Task: estimate the PBEsol0 result for a sheet of Bi2Te3 (R-3m) (2 layers).
Answer: calculated direct band gap 1.428 eV
In experiments on bulk Bi2Te3 (R-3m), the smallest direct gap is 0.18 eV.